When NaNbO2 (space group P63/mmc, hexagonal) is calculated with r2SCAN, the formation enthalpy is -2.47 eV/atom. When MnFeB6 (space group Cm) (double counting: fixed, bands: r2scan, kelvin: 600, wavelength: 5000) is calculated with r²SCAN+DMFT at 600 K with a fixed double counting, paramagnetic, from the conductivity under 0.5 eV, the effective plasma frequency ωp from the DMFT optical spectral weight below 0.5 eV is 3.25 eV. When InGa3Al3 (space group I4mm, tetragonal) is calculated with r2SCAN, the signed spin polarisation of the current (majority +, minority −) is 0.00 %, the minimum plasma energy ħω_p over all directions is 8.35 eV, the intraband plasma frequency maximised over crystal directions is 10.17 eV, the resistivity–mean free path product is 7.3 10⁻¹⁶ Ω m², the resistivity–mean free path product along the most favorable axis is 6.5 10⁻¹⁶ Ω m² and the (ρλ)_max (worst axis) is 9.5 10⁻¹⁶ Ω m². When Be2Si2C3 (space group P42/nmc, tetragonal) is calculated with r2SCAN, the mass density is 2.97 g/cm3, the energy relative to competing phases is 133 meV/atom and the cohesive energy (E_coh) is 5.84 eV/atom. We ran HSE06 on Zn13Sb8As2 (space group C2, monoclinic) and found that its calculated Eg is 0.47 eV. When ordered LiW2O4I1.5Br3.5 (space group P-1, triclinic) is calculated with r²SCAN+rVV10, the volume per atom is 23.1 Å³ per atom. When Rb2Se5 (space group P212121, orthorhombic) is calculated with r²SCAN+rVV10, the mass density is 4.29 g/cm3, the energy relative to competing phases is -13 meV/atom and the cohesive energy (E_coh) is 2.88 eV/atom. When Hg2BeTe3 (space group Imm2, orthorhombic) is calculated with r2SCAN, the calculated Eg is 0.54 eV. When ZnBeSe2 (space group P-4m2, tetragonal) (temperature: 300) is calculated with Boltzmann equation in r²SCAN, the isotropic average of the lattice thermal conductivity at 300 K at the r2SCAN level is 22.4 W/(m·K), the minimum over directions of the lattice thermal conductivity κl at 300 K from r2SCAN Boltzmann transport is 18.19 W/(m·K), the lattice thermal conductivity anisotropy ratio κ_max/κ_min at 300 K (BTE, r2SCAN) is 1.35, the ⟨Γ/ω⟩ (phonon BTE, r2SCAN, 300 K) is 0.58 % and the fraction of the phonon thermal conductivity carried by interband tunneling at 300 K (r2SCAN BTE) is 0.23 %. When CeHf3O8 (space group P-1, triclinic) is calculated with HSE06, the volume per atom is 12.2 Å³ per atom. When ReIr2 (space group P63/mmc, hexagonal) is calculated with r²SCAN+rVV10, the formation enthalpy is -0.17 eV/atom. When a Cu2GeTe2S(100) slab (space group Imm2, orthorhombic) is calculated with r2SCAN, the surface energy σ is 0.34 J/m^2. We ran r2SCAN on Ca7LaPt2 (space group C2, monoclinic) and found that its shear modulus of elasticity is 12 GPa and its Young's modulus of elasticity is 30 GPa. We ran perturbation theory (r²SCAN) on RbBaYWO6 (space group P4/nmm, tetragonal) and found that its ε∞ used in AMSET is 4.3. We ran r²SCAN+rVV10 on a Sr2PtAs2(131) slab (space group Cmc21, orthorhombic) and found that its surface energy σ is 0.97 J/m^2. We ran optB86b-vdW on LaBi2Te4I (space group R3m, rhombohedral) and found that its mass density is 6.64 g/cm3 and its energy relative to competing phases is 100 meV/atom. When ScCuBe4 (space group Cmmm, orthorhombic) is calculated with PBEsol, the volume per atom is 10.8 Å³ per atom. When Ga4SiSe4 (space group I-4) is calculated with HSE06, the net spin moment is 0.00 Bohr magnetons per atom. We ran r2SCAN on YZr3MoTc7 (space group P3m1, trigonal) and found that its mass density is 9.05 g/cm3, its energy relative to competing phases is 21 meV/atom, its cohesive energy (E_coh) is 6.16 eV/atom and its N(EF) is 0.97 per eV per atom. We ran phonons at Γ and the response to a field (r²SCAN) on Ag2ZnIn2S5 (space group Cm, monoclinic) and found that its ε_static as supplied to AMSET is 9.7 and its polar phonon effective energy ħω_eff is 34 meV. When Li6C3Cl2 (space group Pbca, orthorhombic) is calculated with r2SCAN, the largest principal value of the r2SCAN BTE lattice thermal conductivity tensor at 300 K is 1.91 W/(m·K). We ran r²SCAN+rVV10 on ordered Mg0.75Hg0.25Po (space group Pmn21, orthorhombic) and found that its formation enthalpy is -0.54 eV/atom. When a K2SnSi3O9·H2O(120) slab (space group P212121, orthorhombic) is calculated with r2SCAN (remark: may be polar), the surface energy σ is 1.10 J/m^2. When Sr3PbSe2S2 (space group P4/mmm, tetragonal) is calculated with G0W0 with spin-orbit coupling, the calculated Eg is 1.13 eV.